DFT results

[PET-MAD-S 1.6 (machine-learned potential)] tetragonal Zn₂PBr (I-42d, tetragonal): ΔE_f = -0.63 eV per atom
[DFT (r2SCAN)] tetragonal BaCdIn₃ (I-4m2, tetragonal): ΔE_f = -0.49 eV per atom
[MACE-MPA-0 (machine-learned potential)] IrNi2Ge4 (R-3m): ΔE_f = -0.22 eV per atom
[PET-OMat-S (machine-learned potential)] tetragonal RbMgAgTe₂ (I-4m2, tetragonal): ΔE_f = -0.78 eV per atom
[DFT (LDA)] tetragonal MgY₂ZrN₄ (I-42m, tetragonal): ΔE_f = -1.64 eV per atom
[DFT-PBEsol] trigonal Ti₂N₂Se (P-3m1, trigonal): ΔE_f = -1.42 eV per atom
[r2SCAN+D3(BJ)] monoclinic RbTlCuAuI₄ (C2, monoclinic): ΔE_f = -0.82 eV per atom
[DFT-PBEsol] monoclinic Co₈AgPd (C2/m, monoclinic): ΔE_f = 0.15 eV per atom
[hybrid DFT (HSE06)] cubic discandium carbide (Sc₂C) (Fd-3m, cubic) (remark: doubtful: it includes the strain energy of another functional's geometry): ΔE_f = -0.63 eV per atom
[DFT (r2SCAN)] monoclinic Zn₆Se₅O (Pm, monoclinic): ΔE_f = -0.88 eV per atom
[hybrid DFT (HSE06)] rhombohedral Cu₃Mn (R-3m, rhombohedral) (remark: not the ground state): ΔE_f = 0.08 eV per atom
[MS1] monoclinic Cs₂BaSn₂Te₄ (C2/m, monoclinic): ΔE_f = -0.97 eV per atom
[DFT (r2SCAN)] rhombohedral CeNiO₃ (R-3c, rhombohedral) (remark: not the ground state; doubtful): ΔE_f = -2.49 eV per atom
[WC] triclinic Pb₄CdHgS₄Se₂ (P1, triclinic) (remark: doubtful: it includes the strain energy of another functional's geometry): ΔE_f = -0.43 eV per atom
[DFT (r2SCAN)] rhombohedral Ta₂GaB (R3m, rhombohedral): ΔE_f = -0.51 eV per atom
[optB86b-vdW] tetragonal Rh₆ZnAgGa₄ (I4/mmm, tetragonal) (remark: doubtful: it includes the strain energy of another functional's geometry): ΔE_f = -0.51 eV per atom
[DFT (r2SCAN)] tetragonal Zr₂HfIn₃ (P4/mmm, tetragonal): ΔE_f = -0.38 eV per atom
[hybrid DFT (HSE06)] TlMgZnBO3Br2 (R3): ΔE_f = -1.94 eV per atom
[DFT (r2SCAN)] In3GaNAs3 (P3m1): ΔE_f = -0.16 eV per atom
[DFT (r2SCAN)] tetragonal HfMo₂N (P4/nmm, tetragonal): ΔE_f = -0.95 eV per atom
[SevenNet-l3i5 (machine-learned potential)] tetragonal Fe₂RuIn₃ (P4/mmm, tetragonal): ΔE_f = 0.26 eV per atom
[DFT-PBEsol] rhombohedral CaRhZn₂ (R3m, rhombohedral): ΔE_f = -0.32 eV per atom
[PET-OMAD-S (machine-learned potential)] orthorhombic Cd₃Zn₂STe₄ (Imm2, orthorhombic): ΔE_f = -0.42 eV per atom
[hybrid DFT (HSE06)] monoclinic In₅PAs₂Sb₂ (C2/m, monoclinic): ΔE_f = -0.03 eV per atom